Simulation summary

* Ag2PbGeS4 (space group Ama2), neutral Ag-on-Ge antisite, 32-atom cell, from the pure elements: LDA formation energy 2.9 eV
* NiIr9W2 (space group No. 123), neutral iridium-on-nickel antisite defect (IrNi), 48-atom cell, from the pure elements: r2SCAN+rVV10 formation energy 0.2 eV
* RhIr2Fe (space group No. 25), neutral iridium vacancy (VIr) (next to 4 Fe, 6 Ir and 2 Rh), 32-atom cell, from the pure elements: r²SCAN (remark: not the ground state; doubtful) formation energy 2.1 eV
* AgRh4La2Sb3 (space group No. 115), neutral lanthanum vacancy (VLa), 30-atom cell, from the pure elements: HSE (remark: doubtful: it includes the strain energy of another functional's geometry) formation energy 4.9 eV